Calculated properties

α-cristobalite SiO2(101) with 4.9 single silanols per nm², band of the Mo-O stretch of O bonded to Mo (one mode per cell) at the reacting site after the step O-MoOCl3* + H2O → O-MoOCl2(OH)* + HCl (earlier: MoOCl4 binds at O-H and loses Cl as HCl), 1.6 nm² cell
functional: DFT (PBEsol)
remark: not checked against measurements; the product may have lower forms; rough, from few k-points
in-plane IR intensity per cell (x + y): 130 km/mol